Cu₄KSe₃ (P4/mmm, no. 123) | r2SCAN meta-GGA | interband ε_2 at 3 eV 3.5 | interband ε_2 at 5 eV 8.2
LaRh₃Sn₂ (Imma, no. 74) | r2SCAN meta-GGA | interband ε_2 at 3 eV 12 | interband ε_2 at 5 eV 7.6
Ir2In2Ga (Immm) | r2SCAN meta-GGA | interband ε_2 at 0.5 eV 94 | interband ε_2 at 0.75 eV 63 | interband ε_2 at 1 eV 26 | interband ε_2 at 1.25 eV 18 | interband ε_2 at 1.5 eV 14 | interband ε_2 at 2 eV 8.2
BeCo (Pm3̄m, no. 221) | r2SCAN meta-GGA | interband ε_2 at 3 eV 14 | interband ε_2 at 5 eV 4.0